* wurtzite aluminum nitride, pair made of a C atom occupying a N lattice site and a Ca atom occupying an Al lattice site, ground-state structure at each charge state q: r2SCAN (remark: the pair may not be bound; not checked against measurements) lowest principal value of the elastic dipole (positive if it expands the crystal) (charge -2, Fermi level at the valence band top) 1.8 eV, middle principal value of the elastic dipole (positive if it expands the crystal) (charge -2, Fermi level at the valence band top) 34.4 eV, highest principal value of the elastic dipole (positive if it expands the crystal) (charge -2, Fermi level at the valence band top) 34.4 eV
* InP:Sc (F-43m, N_Sc = 6.1×10²⁰ cm⁻³, 3.12% of In sites), dopants: neutral and periodic, lattice: undoped r2SCAN+rVV10, site symmetry: -43m: r2SCAN (remark: not checked against measurements) mean nearest-neighbor distance of Sc 2.549 Å, displacement of Sc from the lattice site 0.00 Å, mean nearest-neighbor distance of the replaced atom in the undoped host 2.549 Å
* gaseous CoH(Me-amd), Me-amd: N,N'-dimethylacetamidinate: ωB97X-D3(BJ) dipole moment 4.06 D
* amorphous In-Ga oxide (In:Ga = 1:2), O atom (neighbours Ga at 1.82 Å (which has 3 O), Ga at 1.89 Å (5 O), In at 2.10 Å (6 O); 2.7 Å from the defect) at an O vacancy (charge 0; the missing O was bonded to 3 Ga; nearest metals Ga at 1.4 Å, Ga at 1.6 Å, Ga at 2.3 Å, In at 3.2 Å and In at 3.7 Å), 1 eV broadening, energy scale calibrated to ZnO's measured peak: r2SCAN with a full core hole (remark: not checked against measurements; a learned potential made the glass; includes a lasting rearrangement of the glass) peak cross-section of the O K-edge absorption (1st of 4 peaks) 0.69 Mb, peak cross-section of the O K-edge absorption (2nd of 4 peaks) 0.82 Mb, peak cross-section of the O K-edge absorption (3rd of 4 peaks) 1.07 Mb, peak cross-section of the O K-edge absorption (4th of 4 peaks) 0.49 Mb
* tungsten disilicide (space group I4/mmm, no. 139), free-standing [100] NW (diameter 2.04 nm), periodic W$_{26}$Si$_{52}$ cell of 78 atoms, current parallel to the wire, at 300 K: RPBE on rescaled r2SCAN geometries (remark: not checked against measurements; functionals differ widely on its moments; its moments gain little, and may vanish with more k-points) ballistic conductance 14.6 G₀, ballistic conductance per cross-sectional area 0.339 ×10¹⁵ S/m², ratio to the bulk's ballistic conductance per area 2.59, ratio to the bulk's conductivity (at the same constant relaxation time) 0.989
* entrance-channel complex of the gas-phase WOF$_{4}$ + SiH(CH$_{3}$)$_{3}$ → WH(O)F$_{3}$ + SiF(CH$_{3}$)$_{3}$ exchange reaction, calculated as a singlet: PW6B95-D3(BJ)//ωB97X-D3(BJ) (remark: not checked against measurements; a run didn't converge) enthalpy at 298 K relative to the separated reactants -40.5 kJ/mol
* S/Au(100) with 17.8 S atoms nm⁻² adsorbed on the originally clean surface, reaction S(g) → S(surface), periodic surface cell, 1.34 nm² in area: r2SCAN+rVV10 (remark: this method missed its lab check; a rebuilt layer, which a real surface needn't reach) mean reaction energy (from zero up to this coverage) -3.29 eV
* hexagonal La2O3 (space group P-3m1), Co on La's site, charge +3, spin 5/2, about Cs symmetry, nucleus: La with 6 O at 2.33 to 2.63 Å, 3.56 Å from the atom with the most spin: HSE06 (remark: a lower, rearranged state exists) net spin on the atom (in its Voronoi cell) 0.001 electrons, net p spin on the atom (in its PAW sphere) 0.002 electrons, net d spin on the atom (in its PAW sphere) -0.001 electrons
* dissociation of adsorbed CH$_{3}$CH$_{2}$OH into adsorbed CH$_{2}$CH$_{2}$OH and H on O-precovered Ru(0001) (9.8 O atoms per nm²), slab area 1.02 × 10⁻¹⁴ cm² per cell: harmonic transition-state theory on optB88-vdW//rev-vdW-DF2 (remark: the same calculation in rev-vdW-DF2 missed its lab check on clean surfaces' barriers) log10 of the forward rate constant in s⁻¹ (200 °C) 1.7, log10 of the forward rate constant in s⁻¹ (300 °C) 3.4, log10 of the forward rate constant in s⁻¹ (400 °C) 4.7, log10 of the backward rate constant in s⁻¹ (300 °C, per site at unit coverages) 10.5
* zinc blende BeO with Zn on 25% of the cation sites, stress-free, one quasi-random Be36Zn12O48 cell: PBEsol (remark: not checked against measurements) lattice constant a 3.987 Å
* interstitial H near the interface of HfO2/SiO2 on Si(110), 0.1 Å into the Si from interface 1, the upper (110) face of Si against SiO2, bonded to 1 O at charge +1, bonded to 1 Si at charge -1, Fermi level at the VBM of Si, against H2 molecules: HSE06 (remark: one site in one model; its depth differs with its charge; not checked against measurements) formation energy (charge +1) 0.05 eV
* non-crystalline InGaZnO$_{4}$, reaction Zn-O + H2S → Zn-SH + H-O of one molecule with one Zn-O bond, at one 1.97 Å bond picked for a low transition state and for a low product, with the attacked Zn bonded to 4 O, and the leaving O to 2 Zn and 2 In at angles of 84°, 113° and 166° to the bond, before the molecule comes: r2SCAN+rVV10 (remark: a learned potential made the glass) Bader charge of the attacked Zn 1.29 e, Bader charge of the leaving O -1.28 e
* CH3C(CH)(CH3)NH2 adsorbed on W(110): rev-vdW-DF2 (remark: this method missed its lab check) formation energy (against CH4(g), NH3(g) and H2(g)) 1.25 eV
* wurtzite gallium nitride (space group P6$_{3}$mc, no. 186), pair made of a N self-interstitial and a N self-interstitial, charge 0, C1 symmetry, atom: the other of the defect's two N, with 2 N and 1 Ga as neighbours: r2SCAN single-atom (Einstein) wavenumber (stiffest axis, with all other atoms held) 1167 cm-1, single-atom (Einstein) wavenumber (middle axis, with all other atoms held) 986 cm-1, single-atom (Einstein) wavenumber (softest axis, with all other atoms held) 433 cm-1
* adsorbed Ti6 cluster on an α-cristobalite SiO$_{2}$(101) slab with areal densities of 2.4 nm⁻² for OSi(CH3)3 and 2.4 nm⁻² for OH, minimum-energy configuration found, non-reacted with the surface: r2SCAN+rVV10 (remark: this method missed its lab check; may include a change of the surface itself; an atom lies within the surface; includes the cost of raising sunken adatoms to the surface; a much lower form may have been missed; rests on an intact structure that is metastable against reacting with the surface; the program warned about an electronic state; the flat form may be barely stable, or a saddle; the heaped form may be barely stable, or a saddle; the flat form isn't level) binding energy per atom against isolated adatoms (positive if bound) 1.76 eV
* O_i point defect near the interface of a-Al$_{2}$O$_{3}$ on a-InGaZn$_{4}$O$_{7}$, depth 6.4 Å in amorphous InGaZn$_{4}$O$_{7}$ measured from interface 2, 3 In bonds in the 0 charge state, 3 In bonds in the -2 charge state, E$_{F}$ at VBM(a-InGaZn$_{4}$O$_{7}$), chemical potential from isolated O$_{2}$: r2SCAN (remark: one site in one model; includes a wider rearrangement of the stack; not converged with the cell's size; its depth differs with its charge; not checked against measurements) formation energy (charge -2) 2.52 eV
* nickel monoaluminide (space group Pm-3m, no. 221), vacancy-mediated migration of Sn, initial configuration Sn on Ni site plus V(Ni), ground-state pair has Sn shifted to the Al site: r2SCAN Bader charge of Sn (in the lowest state) -0.22 e, magnetic moment of Sn (in the lowest state) 0 μB, relaxation volume (in the lowest state) 10.6 Å³, shortest Sn-Ni distance (in the lowest state) 2.51 Å, shortest Sn-Al distance (in the lowest state) 2.78 Å
* clean wurtzite ZnO(10-10), ordered monolayer of the carboxylic acid C3H6O2 (R-COOH → RCOO* + H*, R = ethyl, H* on a surface anion), areal density 3.98 nm⁻², 2-molecule supercell: optB88-vdW on rev-vdW-DF2 geometries (remark: this kind of calculation missed its lab check; such changes were mostly too negative) change in work function on coating (the step in the vacuum level, with no band bending) -0.65 eV
* a-In–Ga–Zn–O with cation ratio In:Ga:Zn = 10:1:1, O atom (bonded to 2 In and 1 Ga; to 3 In and 1 Ga without the defect; 1.68 Å from the defect) at interstitial H (charge -1; as a hydroxyl; nearest metals In at 2.4 Å, In at 2.5 Å, In at 2.7 Å, In at 2.9 Å and Ga at 3.2 Å): r2SCAN (remark: not checked against measurements; a learned potential made the glass; it may ionize in a larger cell; metals trap two of the electrons, and in HSE06 such forms are almost never as stable as charge +1; includes a lasting rearrangement of the glass; without the cell's charged background, about 0.2 eV higher per unit of positive charge; with the core hole its sign may differ) initial-state O 1s binding-energy shift (relative to its element's mean in the defect-free film) -0.11 eV, initial-state O 1s binding-energy shift (relative to the same atom without the defect) -0.05 eV
* CH$_{3}$NCH* → CH$_{3}$NC* + H* on the Si-terminated Mo$_{5}$Si$_{3}$(110) surface: RPBE//rev-vdW-DF2 (remark: the barrier may be too low, as DFT didn't follow the whole path; a much lower path may exist) activation barrier from the adsorbed reactant 0.87 eV
* the reaction SiH4* → SiH3* + H* on Si-terminated TaSi2(10-12) precovered with 7.9 CH3 per nm², 1.53 nm² cell: harmonic transition-state theory on rev-vdW-DF2 (remark: this method missed its lab check on clean surfaces' barriers; the layer has a lower arrangement that the search missed; the surface itself rearranges; the layer rearranges into a higher form than its reference, and a lower one may exist; any barrier to entering the layer is left out) log10 of the reaction probability per collision from the gas (300 °C, if the layer doesn't block it) 0.0
* HfSi(210) surface reaction SiHI$_{2}$* → SiHI* + I* (Si-terminated slab, cell edges b < c < a): rev-vdW-DF2 (remark: not checked against measurements; an adsorbate has partly split) reaction energy (each species adsorbed separately) -0.24 eV
* single Bi atom adsorbed on Al(111): transition-state theory on RPBE with r2SCAN+rVV10's prefactor (remark: the same calculation in r2SCAN+rVV10 missed its lab check on barriers) rate per path of hopping in the easiest direction (25 °C) 1.3e+09 s⁻¹, rate per path of hopping in the easiest direction (100 °C) 5.2e+09 s⁻¹, rate per path of hopping in the easiest direction (250 °C) 2.6e+10 s⁻¹, rate per path of hopping in the easiest direction (400 °C) 6.3e+10 s⁻¹
* scandium trialuminide (space group Pm-3m, no. 221), Cd atom occupying an Al lattice site: r2SCAN (remark: not checked against measurements) solution energy (against bulk Cd and bulk Al) 0.43 eV
* pristine Rh(111), ordered monolayer of the amine C4H11N (R-NH2 → RNH2*, R = butyl): rev-vdW-DF2 (remark: this kind of calculation missed its lab check) packing density with the lowest energy per molecule (out of 4.02, 4.6 and 5.36) 4.02 molecules/nm²
* interstitial H near the interface of amorphous Al2O3 on ZnO(11-20), 0.8 Å into the ZnO layer from interface 1, coordination 1 O (q = +1) and 2 Zn (q = -1): TASK (remark: one site in one model; a metastable level in HSE06; the same calculation in HSE06 missed its lab check) transition level above valence band of ZnO (0/-1) 0.23 eV
* bare TiN(100), Si atom (in C3H10NSi; bonded to N and 3 C) of the adsorbed product of the step SiMe3(NHSiMe3) → SiMe3* + NHSiMe3*, coverage 0.86 per nm²: PBEsol ΔSCF on r2SCAN+rVV10 geometries (remark: not checked against measurements; the program warned about the relaxation's electronic state; the product may have lower forms; the hole is probably overscreened in this small cell) core-level Si 2p3/2 binding-energy shift (relative to Si bonded to N and 3 C in gaseous SiMe3(NHSiMe3), after adding the adsorbate-free surface's work function) -1.83 eV
* shorted metal-ferroelectric-metal structure of Pca2_1 Hf$_{0.5}$Zr$_{0.5}$O$_{2}$(111) with Ru(0001) as top and bottom electrodes, 6 cation planes thick, ordered alloy, hcp Ru strained to fit the film, abrupt single-domain model, polarization counted from cubic fluorite, with Zn in place of all the outermost cations and 1 O removed for each outermost cation at its top interface, polarized away from the top interface: PBEsol with a finer k-mesh on r2SCAN+rVV10 geometries (remark: the same calculation in HSE06 missed its lab check) electron barrier (interface that the polarization points away from) 2.60 eV, electron barrier (interface that the polarization points toward) 1.70 eV, hole barrier (interface that the polarization points away from) 1.40 eV, hole barrier (interface that the polarization points toward) 2.31 eV
* Cl loss from adsorbed AlCl3 to give AlCl2* and Cl* on the Al/Rh termination of RhAl(110) in the presence of preadsorbed Rh (15.8 atoms nm⁻²), simulation cell of 1.01 nm² in the surface plane: rev-vdW-DF2 (remark: this method missed its lab check on clean surfaces' barriers) energy of the transition state relative to the gas-phase reactant -2.31 eV
* B1 MgO in which 2 Mg atoms are replaced by B and 2 O atoms by N, in 16 formula units, lowest arrangement found, stress-free, space group Cc, pseudocubic axes a ≤ b ≤ c, single domain at 0 K and fixed strain: LDA (remark: the same calculation in r2SCAN+rVV10 missed its lab check; the rock-salt cell is probably only metastable; r2SCAN+rVV10 misses the rise in permittivity seen in real (Be,Mg)O films) mean static permittivity 9.73, static permittivity along a 9.03, static permittivity along b 9.88, static permittivity along c 10.3
* lone bismuth adatom on monolayer MoTe$_{2}$: HSE06+D3(BJ)//r2SCAN+rVV10 (remark: the same calculation in r2SCAN+rVV10 missed its lab check on metal adatoms) adsorption energy from the free atom (negative if bound) -0.670 eV
* As dangling bond (backed by two Ga and one Al) with S in place of the As near the interface of Al2O3 on As-terminated GaAs(001), bottom As-terminated (001) GaAs/Al$_{2}$O$_{3}$ interface #2, site 1.0 Å into GaAs: HSE06 (remark: one site in one model; the carrier is trapped on other atoms nearby; this method missed its lab check) transition level above valence band of GaAs (+2/+1) 0.11 eV